Simulation summary

When an H atom (neighbours Ga at 1.61 Å (which has 3 O), In at 2.21 Å (5 O); nearest O at 2.68 and 2.79 Å) at interstitial H (charge -1; as H on metal; nearest metals Ga at 1.6 Å, In at 2.2 Å, Zn at 3.5 Å, Zn at 3.8 Å and In at 4.0 Å) in low-density a-InGaZnO4 (ρ = 4.75 g/cm³) is calculated with HSE06 on r2SCAN geometries (remark: such values missed their lab check, which had only other elements; a learned potential made the glass; usually not the lowest form at this charge), the electric quadrupole coupling constant C_Q of the ²H nucleus is 0.060 MHz and the asymmetry parameter of the nuclear quadrupole interaction is 0.37.